crystal & symmetry & case & lab value & theory & vacuum work function [eV] \\
\hline
CuFe$_2$S$_6$(0 0 1) slab & P2$_1$2$_1$2, no. 18 & nonmagnetic calculation & - & r2SCAN+rVV10 & 5.28 \\
AcNiGe$_2$(1 1 0) slab & Cmcm, no. 63 & nonmagnetic calculation & - & r²SCAN & 2.74 \\
RbTa3SnSb4 & P6/mmm & (0001) surface & - & r2SCAN+rVV10 & 2.81 \\
LiRu2Al3 & Cmmm & (100) surface & - & r2SCAN+rVV10 & 4.45 \\
BiTh$_2$N$_2$(0 0 1) slab & I4/mmm, no. 139 & - & - & r2SCAN+rVV10 & 5.13 \\
YPaRu$_2$(1 1 0) slab & Fm$\bar{3}$m, no. 225 & - & - & r²SCAN & 3.38 \\
Sn2Nb3S6 & P-62m & (0001) surface & - & r²SCAN & 4.39 \\
LaS(10$\bar{1}$0) slab & P6$_3$/mmc, no. 194 & - & LaS (phase not stated): work function 3.73 eV (1500 K, thermionic emission) & r²SCAN & 3.13 \\
LaThN$_2$(1 0 5) slab & I4$_1$/amd, no. 141 & - & - & r²SCAN & 2.10 \\
Rh$_2$CdGe(1 1 0) slab & P4/mmm, no. 123 & - & - & r²SCAN & 4.50 \\
Ba2Rh & Fm-3m & (111) surface & - & PBE & 2.08 \\
La$_2$Ir$_3$Ge(0001) slab & R$\bar{3}$m, no. 166 & - & - & r²SCAN & 2.39 \\
CsAu$_5$Sn$_4$(10$\bar{1}$2) slab & P$\bar{3}$m1, no. 164 & - & - & PBE & 3.56 \\
CaAg(1 1 1) slab & Cmcm, no. 63 & - & - & r²SCAN & 3.09 \\
Ba$_2$Y$_2$Cu$_{13}$(0001) slab & R$\bar{3}$m, no. 166 & - & - & r²SCAN & 2.30 \\
Ti$_3$SnB(1 1 0) slab & Pm$\bar{3}$m, no. 221 & - & - & r2SCAN+rVV10 & 2.80 \\
LaSi$_2$(11$\bar{2}$0) slab & P6/mmm, no. 191 & - & - & PBE & 3.53 \\
CsCl-type LaTl & Pm-3m & (111) surface & - & PBE & 3.30 \\
La$_4$In(3 1 0) slab & I4/m, no. 87 & - & - & r2SCAN+rVV10 & 2.95 \\
La$_2$Tl(1 0 3) slab & I4/mmm, no. 139 & - & - & PBE & 3.04 \\
Y$_2$Sc$_2$Ru$_3$H$_2$(0 0 1) slab & I4/mmm, no. 139 & - & - & r²SCAN & 3.47 \\
cubic BaMoO$_3$(1 1 0) slab & - & - & - & r²SCAN & 3.58 \\
half-Heusler MgCuSn(1 1 0) slab & - & - & - & r²SCAN & 4.29 \\
Y$_2$Ru$_2$Al(0 0 1) slab & I4/mmm, no. 139 & - & - & r²SCAN & 3.11 \\